r²SCAN predicts that monoclinic La3YCo (C2/m, monoclinic) has a mean atomic volume of 32 Å³ per atom.